Calculated properties

Calculations on an In<sub>Zn</sub> center in zinc iridium telluride (ZnIr<sub>2</sub>Te<sub>4</sub>) (space group I4<sub>1</sub>/amd) (on 1 of 4 sublattice sites) with DFT (LDA) (remark: doubtful: it includes the strain energy of another functional's geometry) yield a substitutional energy of 0.5 eV. Calculations on Au<sub>2</sub>Y<sub>2</sub>SiGe (space group Cm) with DFT-HSE06 (remark: doubtful: the average over energy may be far from the value at the Fermi level itself, and can even change the other way) yield a DOS within ~0.4 eV of E<sub>F</sub> of 0.365 states/eV per atom. Calculations on a (110) slab of Ti<sub>5</sub>Pd intermetallic (space group P4/mmm) (8.2 Å thick layer) with DFT-PBEsol yield a work function φ of 4.0 eV. Calculations on SrCaAuAl intermetallic (space group Amm2) with SevenNet-0 (machine-learned potential) yield a volume of 30 Å³/atom. Calculations on a (110) slab of ScTi<sub>4</sub>Ir<sub>5</sub> intermetallic (space group P4/mmm) (6.2 Å thick layer) with DFT-PBEsol yield a computed bandgap of 0.0 eV. Calculations on copper tantalum oxide (CuTa<sub>2</sub>O<sub>6</sub>) (space group P-1) with PBEsol+DMFT (remark: not the ground state) yield a largest screened d-shell local moment in the paramagnetic phase of 0.877 μ_B and a maximum instantaneous local moment of a d shell of 0.953 μ_B. Calculations on a (11-20) slab of Ru<sub>2</sub>CoNi<sub>2</sub>Al<sub>3</sub> intermetallic (space group R3m) (8.2 Å thick layer) with DFT-HSE06 (remark: doubtful: it includes the strain energy of another functional's geometry) yield a surface energy γ of 2.1 J/m². With SevenNet-l3i5+D3(BJ) (machine-learned potential), we obtain for a sheet of BaPbI (space group R-3m) (2 layers) a cleavage energy E<sub>cl</sub> of 0.2 J/m². With SevenNet-0 (machine-learned potential), we obtain for a P<sub>Se</sub> center in a sheet of zirconium tin selenide (ZrSn<sub>2</sub>Se<sub>6</sub>) (on 1 of 24 sublattice sites) a substitutional energy of 1.1 eV. With DFT-PBEsol, we obtain for the (110) surface of MgSc3Pd2 (space group P4/mmm) (11.9 Å film) a work function φ of 3.7 eV. Calculations on a (001) slab of rubidium cadmium oxide (Rb<sub>2</sub>CdO<sub>2</sub>) (space group Pbcn) (12.6 Å thick layer) with PBEsol+D3 (remark: doubtful: it includes the strain energy of another functional's geometry) yield a surface energy γ of 0.6 J/m². With DFT (LDA), we obtain for NbV3Cr2Co2 (space group I4mm) a magnetic moment per atom of 0.0 Bohr magnetons per atom. With EAM (force field), we obtain for the (001) surface of Ni3Al (space group Pmmn) (8.6 Å film) a surface energy γ of 2.1 J/m². Calculations on Pb<sub>2</sub>Al<sub>16</sub>Ga<sub>9</sub>P<sub>18</sub>As<sub>9</sub> (space group Imm2) (mid pair) with DFT-r2SCAN (remark: doubtful: the moment doesn't fit the electron count, so bands are partly filled on this k-mesh) yield a total magnetic moment per cell of 0.500 μ_B and a maximum atom-resolved spin moment of 0.031 μ_B. With DFT-r2SCAN, we obtain for a Cl<sub>Te</sub> center in D4-ordered AgSbTe<sub>2</sub> (6.25% Cl doping) (remark: doubtful: the k-mesh, or the interpolation on it, may be too coarse) an avg. dopant–NN distance (6 neighbors) of 3.027 Å and a ΔV<sub>atom</sub>/V<sub>atom</sub> of -0.197 %. With HSE12, we obtain for Al<sub>3</sub>BNP<sub>3</sub> (space group Cm) a computed E<sub>g</sub> (direct) of 1.200 eV.